First-principles data

the hexagonal RuScSi(10$\bar{1}$0) surface (11.9 Å thick film) was studied in DFT-r2SCAN, where its E$_{surf}$ equals 2.32 J m⁻².

the BiNiLa(110) surface [F$\bar{4}$3m, #216] (7.0 Å thick film) was studied in DFT-HSE06 (remark: doubtful: it includes the strain energy of another functional's geometry), where its E$_{surf}$ equals 0.98 J m⁻².

the FeAsSe(001) surface [P2$_{1}$/c, #14] (10.8 Å thick film) was studied in DFT (LDA) (remark: doubtful: it includes the strain energy of another functional's geometry), where its E$_{surf}$ equals 1.30 J m⁻².

the AgPdSrBa(110) surface [F$\bar{4}$3m, #216] (16.2 Å thick film) was studied in DFT-r2SCAN, where its E$_{surf}$ equals 0.48 J m⁻².

the CoTi$_{2}$(110) surface [I4/mmm, #139] (10.4 Å thick film) was studied in DFT-PBEsol, where its E$_{surf}$ equals 2.17 J m⁻².

the MgFr$_{2}$F$_{4}$(100) surface [I4/mmm, #139] (8.4 Å thick film) was studied in r2SCAN+SOC (remark: doubtful: it includes the strain energy of another functional's geometry), where its E$_{surf}$ equals 0.34 J m⁻².

Within r2SCAN+D3(BJ)-ATM, the AgRh$_{2}$Sc$_{3}$(110) surface [P4/mmm, #123] (9.0 Å thick film) is found to have an E$_{surf}$ of 1.66 J m⁻².

the AgPd$_{2}$Mg$_{7}$(11$\bar{2}$0) surface [P3m1, #156] (4.6 Å thick film) was studied in DFT-PBEsol, where its E$_{surf}$ equals 0.81 J m⁻².

the InAuHf(110) surface [I4/mmm, #139] (7.2 Å thick film) was studied in PET-OMat-S (machine-learned potential), where its E$_{surf}$ equals 1.06 J m⁻².

the Zn$_{3}$PtBa(100) surface [I4mm, #107] (8.8 Å thick film) was studied in DFT-r2SCAN (remark: doubtful: it includes the strain energy of another functional's geometry), where its E$_{surf}$ equals 0.64 J m⁻².

the Cd$_{2}$Cs$_{2}$OSe$_{2}$(010) surface [C2/m, #12] (4.3 Å thick film) was studied in SevenNet-0+D3(BJ) (machine-learned potential), where its E$_{surf}$ equals 0.31 J m⁻².

the Ti$_{2}$Bi$_{2}$O$_{7}$(110) surface [C2/m, #12] (5.6 Å thick film) was studied in SevenNet-0 (machine-learned potential), where its E$_{surf}$ equals 0.57 J m⁻².

the Al$_{3}$Ir$_{2}$La(110) surface [Cmcm, #63] (18.5 Å thick film) was studied in DFT-PBEsol, where its E$_{surf}$ equals 1.73 J m⁻².

Within DFT-HSE06, the (100) surface of Pd6SnTe2 [I4mm] (4.0 Å film) (remark: doubtful: it includes the strain energy of another functional's geometry) is found to have an E$_{surf}$ of 0.88 J m⁻².

the Sr$_{3}$SSe$_{2}$(11$\bar{2}$0) surface [P$\bar{3}$m1, #164] (4.3 Å thick film) was studied in HISS (remark: doubtful: it includes the strain energy of another functional's geometry), where its E$_{surf}$ equals 0.69 J m⁻².

The (11-20) surface of CoPt2Ni [R-3m] (12.0 Å film) was studied in MACE-MPA-0 (machine-learned potential), where its E$_{surf}$ equals 2.08 J m⁻².